Simulation summary

Cu (space group Fm-3m), Ti-B pair (Ti on Cu's site and interstitial B), 108-site supercell
functional: DFT-r2SCAN
remark: not checked against measurements; the lone B has another site of nearly the same energy; only an order of magnitude, with no vibrational entropy
common logarithm of the equilibrium pair formation constant at 100 °C (pairs over the product of unbound solutes, each normalised per host atom, at infinite dilution): 4.5
common logarithm of the equilibrium pair formation constant at 400 °C (pairs over the product of unbound solutes, each normalised per host atom, at infinite dilution): 2.9

Al (space group Fm-3m), H-S pair (interstitial H and S off-centre on a vacant Al site), 108-site supercell
functional: PBEsol on rescaled r2SCAN geometries
remark: not checked against measurements; takes r2SCAN's k-mesh correction, which is too large for this functional; may include binding to the vacancy beside S; only an order of magnitude, with no vibrational entropy
common logarithm of the equilibrium pair formation constant at 100 °C (pairs over the product of unbound solutes, each normalised per host atom, at infinite dilution): 3.6
common logarithm of the equilibrium pair formation constant at 400 °C (pairs over the product of unbound solutes, each normalised per host atom, at infinite dilution): 2.0

Al$_{2}$Cu (space group I4/mcm), Ti_Al + F_i defect complex, θ phase structure, 96-site supercell
functional: DFT-r2SCAN
remark: not checked against measurements; the interaction reaches far, so further shells and periodic images may matter; only an order of magnitude, with no vibrational entropy
common logarithm of the equilibrium pair formation constant at 100 °C (pairs over the product of unbound solutes, each normalised per host atom, at infinite dilution): 3.3
common logarithm of the equilibrium pair formation constant at 400 °C (pairs over the product of unbound solutes, each normalised per host atom, at infinite dilution): 2.2